Simulation summary

[PBE+SOC] W3GeSi5 (Fmm2) (remark: doubtful): D(E) averaged from about 0.2 eV below to about 0.2 eV above EF = 0.092 states/eV per atom
[DFT-PBEsol] NbTaPdS6, 2D form, +2% biaxial strain in its plane: D(E) averaged from about 0.2 eV below to about 0.2 eV above EF = 0.156 states/eV per atom, strain-induced change in total energy = 8.136 meV atom⁻¹, avg. in-plane σ2D (tension > 0) = 2.095 N/m
[DFT-PBEsol] Co6NbTa (P4/mmm, No. 123), -1.6% biaxial strain in the (001) plane: D(E) averaged from about 0.2 eV below to about 0.2 eV above EF = 0.959 states/eV per atom, mean in-plane stress (negative in compression) = -7.351 GPa
[DFT-PBE] SnInCu2Au2 (I4mm, No. 107), +2.25% shear strain between [110] and [001]: D(E) averaged from about 0.2 eV below to about 0.2 eV above EF = 0.313 states/eV per atom, strain-induced change in total energy = 0.998 meV atom⁻¹, shear stress component = 0.714 GPa
[DFT-PBEsol] AgZn (P-6m2): D(E) averaged from about 0.2 eV below to about 0.2 eV above EF = 0.302 states/eV per atom, Fermi velocity averaged over the Fermi surface = 11.62 10⁵ m/s, Voigt–Reuss–Hill shear modulus = 35.58 GPa, VRH Young's modulus = 96.25 GPa, relative energy E_rel vs. the CsCl-type polymorph = 11.51 meV atom⁻¹, Poisson's ratio (Hill) = 0.353
[LAK] NiPtSi2 (Pmn21, No. 31), +0.5% uniaxial strain along [010]: D(E) averaged from about 0.2 eV below to about 0.2 eV above EF = 0.246 states/eV per atom
[DFT-PBE] Cd2SrSb2 (P-3m1, No. 164), on the lattice of BaCd2Sb2 (remark: doubtful): D(E) averaged from about 0.2 eV below to about 0.2 eV above EF = 0.038 states/eV per atom
[DFT-PBEsol] ZrCr2CN2 (I4mm, No. 107), -1.2% biaxial strain in the (001) plane: D(E) averaged from about 0.2 eV below to about 0.2 eV above EF = 0.497 states/eV per atom, spin polarization P close to the Fermi level = 19.91 %, largest atomic spin magnetic moment = 2.003 Bohr magnetons, strain-induced change in total energy = 5.794 meV atom⁻¹, mean in-plane stress (negative in compression) = -8.114 GPa